Crystal	Functional	Remark	Thermochemical threshold at 0 K [eV]
gas-phase ion-pair formation e⁻ + Y(NH2)(OiPr)2 → Y(NH2)(OiPr)⁺ + OiPr⁻ + e⁻	r²SCAN-D4//ωB97X-D3(BJ)	not checked against measurements	8.32